Calculated properties

## Sc$_2$SbSe in P$\bar{6}$m2, #187, point defect Sn$_{Sb}$, 1 in 12
HSE06 results
electronic DOS in a window of about ±0.4 eV centered on the Fermi energy: 0.360 states/eV per atom